DFT results

r2SCAN meta-GGA predicts that Sb substituting for Si at the (110) twin boundary in MnP-type NiSi (substituting on the most compressed Si site, one solute atom per 0.68 nm²) (remark: not checked against measurements) has an E_seg relative to a substitutional site in bulk NiSi (negative if bound) of 0.16 eV.
r²SCAN+rVV10 predicts that S substituting for Ni at the coincidence interface of Pnma NiSi(010) with two sheets of graphene (substituting for Ni 0.9 Å from the interface plane, one solute atom per 1.13 nm², matched at 4:21 surface cells, rotated by 12.6°, graphene strained by 2.4% and 1%) (remark: not checked against measurements; an idealized interface, with no sites tried inside the graphene; the solute relaxes over 1 Å off that site) has an E_seg relative to a substitutional site in bulk NiSi (negative if bound) of -4.00 eV.